Calculated properties

Q: What does HSE06-D3(BJ)//r2SCAN+rVV10 give for the ligand transfer F* + SiHCl(CH3)2 → H* + SiFCl(CH3)2, which hands H to a top Al atom (originally bonded to 4 F and 2 O) on amorphous AlOF (1.39 nm² cell) (remark: r2SCAN+rVV10 missed its lab check on barriers; a lower path may exist; includes a rearrangement after desorption; one site of one small amorphous model; the barrier may be largely the molecule's release from another site; the starting site has a lower form)?
A: The overall barrier (largest rise from any state to a later one, desorption included) is 1.86 eV.

Task: estimate the optB88-vdW//rev-vdW-DF2 result for Si3H8* dissociation to SiH3SiH2SiH2* + H* on the (112) face of Si-terminated tetragonal MoSi2 carrying 1.8 C6H6 per nm² (1.65 nm² cell) (remark: not checked against measurements; an adsorbed state may be short-lived).
Answer: reaction energy (each species adsorbed separately) -0.66 eV

Q: What does r2SCAN on HSE06 geometries give for the F_O–Sc_Mg center in MgO in Fm-3m (charge 0, spin 1, about Cs symmetry, nucleus: O with 6 Mg at 2.06 to 2.14 Å, 3.62 Å from the atom with the most spin) (remark: the ground state is unsure; in a test radical the isotropic part was over 25% off the all-electron value)?
A: The isotropic ¹⁷O hyperfine coupling a is -47.6 MHz and the axial ¹⁷O hyperfine coupling b (A∥ = a + 2b) is -2.91 MHz.

Q: What does LAK on r2SCAN geometries give for an O atom (bonded to 1 Ga and 3 Zn at 1.91 to 2.02 Å) in amorphous Ga-Zn-O with Ga:Zn = 1:2 (defect-free, quenched sample 4) (remark: such values missed their lab check; a learned potential made the glass; the sign means little, as η is near 1)?
A: The quadrupole coupling C_Q of ¹⁷O is 1.55 MHz.